Calculated properties

clean Mo(110), C atom (bonded to 3 H and C; C-C 1.51 Å) of intact adsorbed acetone, coverage 0.89 per nm²; r2SCAN+rVV10; distance from C to its nearest bonded H neighbour 1.09 Å; longest C–H bond 1.10 Å; perpendicular height above the outermost heavy atom of the adsorbate-free substrate 3.2 Å
reaction O2* → 2 O* on N-terminated ε-TaN(10-11); RPBE//rev-vdW-DF2 (remark: probably too high; it probably has a faster way to split; no saddle, as the path falls straight to the products; a reactant or product has no intact minimum); E_max of the proposed path vs. gas-phase reactant -3.96 eV
a-SiO₂ after densification, one H2O molecule, at one cell's bottleneck, in a ring of 10 Si and 10 O atoms, centred 1.53 Å from the nearest atom of the undisturbed glass, closest contact H to O 1.48 Å, at the transition state; r2SCAN+rVV10 (remark: the glass is a bond-switching model; a lower path may be missing); total Bader charge of the molecule -0.03 e; internuclear distance of the longest bond in the molecule 1.005 Å; largest atomic displacement u_max (glass atoms only) 0.77 Å; glass-network distortion energy ΔE_dist 2.12 eV
hexagonal V₂AlC (vanadium aluminum carbide) (space group P6₃/mmc), interstitial Cu diffusion; HSE06 on r2SCAN geometries (remark: not checked against measurements; a hybrid on so coarse a k-mesh is unreliable in a metal); in-plane migration barrier, (001) plane 0.73 eV
gas-phase ion-pair formation e⁻ + AcOMe → CH3CO⁺ + OCH3⁻ + e⁻, parent molecule: methyl acetate; B2GP-PLYP-D3(BJ)//ωB97X-D3(BJ) (remark: not checked against measurements); thermochemical onset at 0 K 9.61 eV
PF₂⁻ + H dissociation channel of isolated PHF₂⁻; ωB97M-V//ωB97X-D3(BJ) (remark: not checked against measurements; the ion is at best metastable); 0 K dissociation energy 2.38 eV
Si monovacancy near the SiO₂/Si(001) interface (model 3), 0.6 Å into the Si from interface 2, at a site bonded to 2 O + 2 Si; HSE06 (remark: one site in one model; includes a wider rearrangement of the stack; not converged with the cell's size; this method missed its lab check); +1/0 trap level above the silicon valence band edge 0.17 eV; (+1/0) charge transition level below the CBM of Si 0.96 eV; ε(+1/0) − E_VBM, a-SiO₂ 4.32 eV; separation between the amorphous SiO₂ conduction-band edge and the +1/0 trap level, EC − Et 3.15 eV
pair of neutral Mg and Y atoms in vacuum, lowest electronic state found, relative to the separate atoms; scalar-relativistic LDA (remark: not checked against measurements); pair potential V(r) at r = 1.8 Å 6.023 eV; pair potential V(r) at r = 2 Å 3.085 eV; pair potential V(r) at r = 2.2 Å 1.400 eV; pair potential V(r) at r = 2.4 Å 0.455 eV; pair potential V(r) at r = 2.6 Å -0.018 eV; pair potential V(r) at r = 2.8 Å -0.262 eV
SiF₄ surface species on a CoSi₂(111) slab with silicon termination; detailed balance with unit sticking on r2SCAN+rVV10//rev-vdW-DF2 (remark: the same calculation in rev-vdW-DF2 missed its lab check on binding energies); lg(k_des/s⁻¹) at T = 200 °C 12.7; lg(k_des/s⁻¹) at T = 300 °C 13.0; lg(k_des/s⁻¹) at T = 400 °C 13.1
pair of neutral K and Zn atoms in vacuum, lowest electronic state found, head-on collision, by centre-of-mass energy; scalar-relativistic MP2 (remark: not checked against measurements); distance of closest approach r0 at E = 1 eV 2.490 Å; distance of closest approach r0 at E = 3 eV 2.078 Å; distance of closest approach r0 at E = 10 eV 1.606 Å; distance of closest approach r0 at E = 30 eV 1.271 Å; distance of closest approach r0 at E = 100 eV 0.963 Å; distance of closest approach r0 at E = 300 eV 0.718 Å
aqueous-phase silicon–oxygen bond scission by HF with H₃O⁺ participation in silicon oxynitride modeled as the Si(NH₂)₃-OSiH₃ cluster, 3 further explicit waters, etchant at 1 mol/L, its parts already together, associative path; ωB97M-V/C-PCM//B3LYP-D4 (remark: this method missed its lab check); Gibbs free energy change from the separated reactants to the fourth intermediate (an adduct) at 25 °C -87.7 kJ mol⁻¹; Gibbs energy of the hydrogen-transfer transition state TS5 referenced to infinitely separated reactants at 25 °C -80.5 kJ mol⁻¹; relative Gibbs energy of intermediate 5 (adduct, 25 °C, separated reactants = 0) -80.2 kJ mol⁻¹; ΔG‡ of the Si-O bond-breaking transition state TS6 with respect to the separated reactants at 25 °C -80.3 kJ mol⁻¹; ΔG(separated reactants → product complex) at 25 °C -163.1 kJ mol⁻¹
Cu (space group Fm-3m), W-O pair (W on Cu's site and interstitial O), 108-site supercell, 1.90 Å apart, sharing 4 host neighbours, O beside 5 Cu; PBEsol on rescaled r2SCAN geometries (remark: not checked against measurements); binding energy (positive for attraction) 0.695 eV
unsupported w-ZnO(0001) film (P6_3mc, 3 cation layers), 2×2 cell, with 1 × (O²⁻ added on the positive face and O²⁻ taken off on the negative face) per 36 Å² cell; r2SCAN+rVV10 (remark: not checked against measurements); avg. O bond length (O CN = 3, positive polar face) 1.98 Å; average Bader charge on O atoms bonded to 3 cations at the positively polarized surface -1.18 e; avg. O bond length (O CN = 4, positive polar face) 1.99 Å; average Bader charge on O atoms bonded to 4 cations at the positively polarized surface -1.25 e
the gas-phase dissociative electron attachment e⁻ + SnH2(CF3) → SnH(CF3)⁻ + H; CCSD(T)//ωB97X-D3(BJ) (remark: not checked against measurements); thermochemical onset at 0 K 0.11 eV
dissociation step *SiF₃CH₃ → *CH₃ + *SiF₃ on the (111) facet of Ir; optB88-vdW//rev-vdW-DF2 (remark: not checked against measurements); energy of reaction with all species adsorbed separately -0.69 eV
polar o-HfO₂ with 6.25% of the cations replaced by In and 1.56% of the O sites left vacant as compensation, stress-free, one quasi-random Hf30In2O63 cell, lowest unconstrained path found for polarization reversal in 32 formula units; HSE06 on r2SCAN+rVV10 geometries; calculated electronic band gap (at the transition state) 5.35 eV